Task: estimate the transition-state theory on optB88-vdW//r2SCAN+rVV10 result for Mo(CO)6 adsorbed on a full inhibitor layer of 1,3-dimethylimidazol-2-ylidene (bound by IMe → C5H7N2* + ½ H2; 3.4 per nm²), less one molecule per cell, on clean (100) surface of TiN (1.78 nm² surface unit cell) (remark: not checked against measurements; with estimated vibrations).
Answer: E$_a$(molecular desorption, 250 °C) in the Arrhenius rate law 1.09 eV, base-10 logarithm of the rate constant for desorption of the intact molecule in s⁻¹ at 150 °C 5.8, base-10 logarithm of the rate constant for desorption of the intact molecule in s⁻¹ at 250 °C 8.4 and base-10 logarithm of the rate constant for desorption of the intact molecule in s⁻¹ at 350 °C 10.0

Q: What does transition-state theory on rev-vdW-DF2//r2SCAN+rVV10 give for the reaction Hf(NMe2)4 → C8H23HfN4* + H* (by C-H scission; Hf(NMe2)4 = tetrakis(dimethylamido)hafnium) at a full inhibitor layer of (dimethylamino)trimethylsilane (bound by SiMe3(NMe2) → SiC5H14N* + ½ H2; 2.2 per nm²) on Ru(10$\bar{1}$0) (clean surface) (0.92 nm² periodic slab, gas held at 10 Pa) (remark: not checked against measurements; crowded by its periodic images; its electronic state is in doubt; r2SCAN+rVV10's magnetism here may be an artefact; with estimated vibrations)?
A: The Arrhenius activation energy for reaction from the adsorbed state (250 °C) is 0.71 eV and the log10 of the forward rate constant from the adsorbed state (s⁻¹) at 250 °C is 1.6.

Q: What does rev-vdW-DF2//r2SCAN+rVV10 give for the reaction [C4H9S]* + Ru(EtCp)2 → EtCp* + [C4H9S]Ru(EtCp) (Ru(EtCp)2 = bis(ethylcyclopentadienyl)ruthenium) at a full inhibitor layer of butanethiol (bound by BuSH → C4H9S* + ½ H2; 7.0 per nm²), less one molecule per cell, on Rh(111) (clean surface) (0.99 nm² surface unit cell) (remark: not checked against measurements; an inhibitor lifts off the surface, over an unknown barrier; from a constrained structure, not a true saddle; its electronic state is in doubt; r2SCAN+rVV10's magnetism here may be an artefact; the reference layer relaxed to a lower form)?
A: The apparent barrier (transition state vs. separated reactants) is 6.63 eV and the activation energy E$_a$ referenced to the adsorbed state is 7.26 eV.

Q: What does optB88-vdW//r2SCAN+rVV10 give for the reaction O-[C3H9Si]* + HfCp(OMe)3 → O-Hf(C5H5)(OMe)2* + [C3H9Si]OMe (HfCp(OMe)3 = (cyclopentadienyl)trimethoxohafnium) at a full inhibitor layer of (dimethylamino)trimethylsilane (bound by SiMe3(NMe2) + H* → SiC3H9* + C2H7N; 2.5 per nm²), less one molecule per cell, on amorphous HfO$_2$ with 6.7 OH per 100 Å² of surface (1.19 nm² surface unit cell) (remark: not checked against measurements; from a constrained structure, not a true saddle; one patch of a glass that a learned potential made)?
A: The apparent barrier (transition state vs. separated reactants) is -0.38 eV and the activation energy E$_a$ referenced to the adsorbed state is 1.27 eV.

Q: What does r2SCAN+rVV10 give for H2 adsorbed on β-Si3N4(0001) with 6.0 OH and 6.0 NH per nm², carrying the product of O-H* + Mo(PhEt)2 → O-Mo(PhEt)(PhEt·H)* (1.50 nm² surface unit cell) (remark: the reference surface relaxed to a lower form; the slab has a lower form)?
A: The change in the cell's dipole moment on adsorption (positive if its positive end points outward) is -0.02 e Å, the ZPE correction to E$_{ads}$ is 0.06 eV and the adsorption entropy ΔS$_{ads}$ at 250 °C and 1 bar, harmonic approximation is -72 J/(mol K).

Task: estimate the transition-state theory on r2SCAN+rVV10 result for the reaction O-H* + Ru(PhEt)(Et-chd) → O-Ru(Et-chd)(PhEt·H)* (Ru(PhEt)(Et-chd) = (1-ethyl-1,4-cyclohexadiene)(ethylbenzene)ruthenium) on (101) face of α-cristobalite (SiO$_2$) bearing 4.9 single silanol groups per square nanometer (1.63 nm² periodic slab, gas held at 10 Pa) (remark: this method missed its lab check on sticking probabilities; a lower path may exist; the product can fall back, so it assumes a further step that takes 1 s; with estimated vibrations).
Answer: log10(net TOF / s⁻¹) at 150 °C, without competing reactions -13.6, log10(net TOF / s⁻¹) at 250 °C, without competing reactions -14.0, log10(net TOF / s⁻¹) at 350 °C, without competing reactions -14.2 and log10(net TOF / s⁻¹) at 450 °C, without competing reactions -14.4

Q: What does rev-vdW-DF2//r2SCAN+rVV10 give for the reaction O-H* + HfCp(NMe2)3 → O-Hf(C5H5)(NMe2)2* + HNMe2 (HfCp(NMe2)3 = (cyclopentadienyl)tris(dimethylamido)hafnium) on (0001) facet of hexagonal La$_2$O$_3$ bearing 10.0 hydroxyl (OH) groups per square nanometer (1.20 nm² surface unit cell) (remark: not checked against measurements; the slab has a lower form; the surface has many forms, and lower ones may exist)?
A: The ΔE, separated reactants → adsorbed products is -1.52 eV, the ΔE$_r$ for non-interacting reactants going to non-interacting products is -1.53 eV and the ΔE$_{des}$ (gaseous product) is -0.01 eV.

Task: estimate the optB88-vdW//r2SCAN+rVV10 result for the reaction Ru(PhEt)(Et-chd) → Ru(PhEt)* + Et-chd (with further changes of bonds; Ru(PhEt)(Et-chd) = (1-ethyl-1,4-cyclohexadiene)(ethylbenzene)ruthenium) on 4H-SiC(0001) slab with every top-layer silicon atom terminated by one OH group (0.98 nm² surface unit cell) (remark: r2SCAN+rVV10 missed its lab check on barriers; a lower path may exist; crowded by its periodic images; from a constrained structure, not a true saddle; on the hexagonally stacked one of this polytype's two terraces).
Answer: activation energy E$_a$ referenced to the adsorbed state 2.62 eV

Q: What does RPBE//r2SCAN+rVV10 give for a full inhibitor layer of aniline (bound by aniline → C6H6N* + H*) on unpassivated (111)-oriented CoSi$_2$ with a terminal Si-Co-Si trilayer (1.10 nm² surface unit cell, packing density 3.6 molecules/nm²) (remark: r2SCAN+rVV10 missed its lab check on layers' densities and losses)?
A: The mean reaction energy, ΔE$_{rxn}$, per molecule is -0.01 eV.

Q: What does transition-state theory on rev-vdW-DF2//r2SCAN+rVV10 give for the reaction Ru(tmm)(CO)3 → C7H5O3Ru* + H* (by C-H scission, and then H2O leaves to the gas; Ru(tmm)(CO)3 = tricarbonyl(trimethylenemethane)ruthenium) at a full inhibitor layer of butylphosphonic acid (bound by BuPO3H2 → PC4H10O3* + H*; 2.8 per nm²) on wurtzite-type CoO(0001) surface with a bridging OH coverage of 5.7 nm⁻² (model of the native oxide of Co) (1.40 nm² periodic slab, gas held at 10 Pa) (remark: not checked against measurements; from a constrained structure, not a true saddle; the highest top is that of the by-product's leaving; this method nearly closes the oxide's gap; with estimated vibrations)?
A: The log10(net TOF / s⁻¹) at 150 °C, without competing reactions is -29.6, the log10(net TOF / s⁻¹) at 250 °C, without competing reactions is -24.1 and the log10(net TOF / s⁻¹) at 350 °C, without competing reactions is -20.3.

Task: estimate the transition-state theory on HSE06-D3(BJ)//r2SCAN+rVV10 result for the reaction Ge-H* + SiH3Cl → Ge-Cl* + SiH4 on dimerized (100) face of Si$_{0.5}$Ge$_{0.5}$ (2×1 reconstruction, every dimer atom singly H-terminated) (1.22 nm² periodic slab, gas held at 10 Pa) (remark: r2SCAN+rVV10 missed its lab check on sticking probabilities; one random arrangement of the alloy).
Answer: Arrhenius activation energy for reaction from the adsorbed state (250 °C) 1.59 eV, log10 of the forward rate constant from the adsorbed state (s⁻¹) at 250 °C -3.0, decadic logarithm of the reverse reaction rate constant, k in s⁻¹, at 250 °C -1.9 and log10 of the reactive sticking probability at 250 °C -15.3

Task: estimate the transition-state theory on optB88-vdW//r2SCAN+rVV10 result for bis(N,N'-diisopropylacetamidinato)cobalt adsorbed on bare Cu(111) (1.48 nm² cell) (remark: not checked against measurements; a lower, reacted state exists; the adsorbed molecule has a nearly broken bond).
Answer: E$_a$(molecular desorption, 250 °C) in the Arrhenius rate law 1.88 eV, base-10 logarithm of the rate constant for desorption of the intact molecule in s⁻¹ at 150 °C 0.7, base-10 logarithm of the rate constant for desorption of the intact molecule in s⁻¹ at 250 °C 5.0, base-10 logarithm of the rate constant for desorption of the intact molecule in s⁻¹ at 350 °C 7.9 and base-10 logarithm of the rate constant for desorption of the intact molecule in s⁻¹ at 450 °C 10.0

Q: What does transition-state theory on HSE06-D3(BJ)//r2SCAN+rVV10 give for the reaction O-[C5H10F3Si]* + MoO2Cl2 → O-MoO2Cl* + [C5H10F3Si]Cl at a full inhibitor layer of (dimethylamino)dimethyl(3,3,3-trifluoropropyl)silane (bound by SiMe2(C2H4CF3)(NMe2) + H* → SiC5H10F3* + C2H7N; 1.8 per nm²), less one molecule per cell, on amorphous Al$_2$O$_3$ with 7.2 OH per 100 Å² of surface (1.11 nm² periodic slab, gas held at 10 Pa) (remark: not checked against measurements; one patch of a glass that a learned potential made; the slab has a lower form; with estimated vibrations)?
A: The log10 of the forward rate constant from the adsorbed state (s⁻¹) at 400 °C is 0.6.

Task: estimate the optB88-vdW//r2SCAN+rVV10 result for the reaction Mo(cht)(CO)3 → C10H7MoO3* + H* (by C-H scission; Mo(cht)(CO)3 = tricarbonyl(cycloheptatriene)molybdenum) on Co(0001) (clean surface) (0.84 nm² surface unit cell) (remark: r2SCAN+rVV10 missed its lab check on barriers; a higher saddle may lie on the way; a lower path may exist; crowded by its periodic images; other bonds change too).
Answer: activation energy E$_a$ referenced to the adsorbed state 1.05 eV and apparent barrier (transition state vs. separated reactants) -1.40 eV

Task: estimate the transition-state theory on rev-vdW-DF2//r2SCAN+rVV10 result for tris(tert-butoxy)(hydroxy)silane adsorbed on a full inhibitor layer of aniline (bound by aniline → C6H6N* + ½ H2; 2.7 per nm²) on W(110) (clean surface) (1.48 nm² periodic slab, gas held at 10 Pa) (remark: not checked against measurements; with estimated vibrations).
Answer: log10(θ) at adsorption-desorption equilibrium for the intact molecule, 250 °C, reactions ignored -7.5

Task: estimate the r2SCAN+rVV10 result for HfCl4 adsorbed on a full inhibitor layer of butanethiol (bound by BuSH → C4H9S* + ½ H2; 6.5 per nm²), less one molecule per cell, on clean (110) surface of NiAl (0.92 nm² surface unit cell) (remark: the reference layer relaxed to a lower form).
Answer: shortest distance from the molecule's Cl to an inhibitor's H 2.79 Å, height of the precursor's Hf relative to the undisturbed layer's topmost non-H atom 2.3 Å and Bader net charge of the adsorbate -0.03 e

Task: estimate the transition-state theory on rev-vdW-DF2//r2SCAN+rVV10 result for the reaction MoF6 → MoF4* + F* + F* at a full inhibitor layer of pyridine (bound by pyridine → C5H4N* + ½ H2; 4.6 per nm²) on Mo(110) (clean surface) (1.54 nm² periodic slab, gas held at 10 Pa) (remark: not checked against measurements; each molecule is taken to wait as the bound ion; from a constrained structure, not a true saddle; the inhibitors move aside, over an unknown barrier; the top may be a constrained point on the way into the layer; with estimated vibrations).
Answer: decadic logarithm of the reverse reaction rate constant, k in s⁻¹, at 400 °C 8.4

Q: What does rev-vdW-DF2//r2SCAN+rVV10 give for the reaction Si-H* + MoCl5 → Si-MoCl4* + HCl on Si(100)-(2×1), with one OH and one H on each dimer, and every OH on the same side of the row (1.18 nm² cell) (remark: r2SCAN+rVV10 missed its lab check on barriers; a lower path may exist)?
A: The apparent barrier (transition state vs. separated reactants) is -0.08 eV.

Task: estimate the transition-state theory on r2SCAN+rVV10 result for the reaction MoO2(acac)2 → MoO2(acac)* + acac* (MoO2(acac)2 = bis(acetylacetonato)dioxomolybdenum) on amorphous WO3 with 4.1 OH per nm² (a model of tungsten's native oxide) (1.46 nm² cell, gas at 10 Pa) (remark: this method missed its lab check on sticking probabilities; a higher saddle may lie on the way; an approximate top, which may be no true saddle; one patch of a glass that a learned potential made; with estimated vibrations).
Answer: Arrhenius activation energy for reaction from the adsorbed state (250 °C) 0.93 eV, log10(ν / s⁻¹) of the reaction out of the adsorbed state at 250 °C 12.3, log10 of the forward rate constant from the adsorbed state (s⁻¹) at 250 °C 3.4, decadic logarithm of the reverse reaction rate constant, k in s⁻¹, at 250 °C 0.1 and log10(forward TOF / s⁻¹) at 250 °C, without the back reaction 1.6

Task: estimate the transition-state theory on HSE06-D3(BJ)//r2SCAN+rVV10 result for H2 adsorbed on a-Ta$_2$O$_5$/O-Mo(PhEt)(PhEt·H)* with 4.7 OH nm⁻², formed via O-H* + Mo(PhEt)2 → O-Mo(PhEt)(PhEt·H)* (1.27 nm² surface unit cell) (remark: not checked against measurements; includes a rearrangement of the surface; one patch of a glass that a learned potential made; the precursor's own reaction is doubtful; the slab has a lower form).
Answer: E$_a$(molecular desorption, 250 °C) in the Arrhenius rate law 0.11 eV, base-10 logarithm of the rate constant for desorption of the intact molecule in s⁻¹ at 150 °C 11.6, base-10 logarithm of the rate constant for desorption of the intact molecule in s⁻¹ at 250 °C 11.9, base-10 logarithm of the rate constant for desorption of the intact molecule in s⁻¹ at 350 °C 12.1 and base-10 logarithm of the rate constant for desorption of the intact molecule in s⁻¹ at 450 °C 12.2

Task: estimate the r2SCAN+rVV10 result for the reaction [C4H9S]* + Ru(tmm)(CO)3 → [C4H9S]Ru(tmm)(CO)2* + CO (Ru(tmm)(CO)3 = tricarbonyl(trimethylenemethane)ruthenium) at a full inhibitor layer of butanethiol (bound by BuSH + OH* → C4H9S* + H2O; 4.1 per nm²) on a-MoO$_3$ with 4.1 OH/nm² (Mo native oxide model) (1.46 nm² surface unit cell) (remark: not checked against measurements; from a constrained structure, not a true saddle; one patch of a glass that a learned potential made).
Answer: apparent barrier (transition state vs. separated reactants) 1.67 eV and activation energy E$_a$ referenced to the adsorbed state 2.42 eV